Computed values

| compound | symmetry | functional | D(EF) [per eV per atom] |
|---|---|---|---|
| Pd8As2P | #12 | r2SCAN | 0.28 |
| Sc6ZrAl | #65 | r2SCAN | 1.00 |
| NbRhCu | #107 | r2SCAN | 0.80 |
| Ba2Ag3In4Ge | P-4m2 | r2SCAN | 0.54 |